Task: estimate the DFT-r2SCAN result for a neutral Ca vacancy in CaPdRuGe2 (I-4m2, tetragonal) (25 atoms per supercell).
Answer: density of states within about 0.4 eV of the Fermi level 0.401 states/eV per atom